Simulation summary

Te$_2$Se in P6$_3$mc, conduction-band electrons
functional: HSE06 + SOC
thermopower S with 1e+18 carriers/cm³ at 600 K: -232 uV/K
thermopower S with 1e+19 carriers/cm³ at 600 K: -218 uV/K
thermopower S with 1e+20 carriers/cm³ at 600 K: -130 uV/K
thermopower S with 1e+21 carriers/cm³ at 600 K: -50 uV/K

AgGaOS in P21/c, holes
functional: r²SCAN + SOC
remark: The undoped crystal's own electrons and holes change the coefficient by 10 μV/K or more up to 10¹⁸ per cm³ at 900 K, and the second set's often at heavier doping and lower temperature too. Those values hang on the gap, and on giving electrons and holes the same relaxation time. r2SCAN usually makes a gap too narrow. HSE06 gives these bands a gap of 1.91 eV
thermopower S with 1e+18 carriers/cm³ at 600 K: 780 uV/K
thermopower S with 1e+19 carriers/cm³ at 600 K: 582 uV/K
thermopower S with 1e+20 carriers/cm³ at 600 K: 384 uV/K
thermopower S with 1e+21 carriers/cm³ at 600 K: 187 uV/K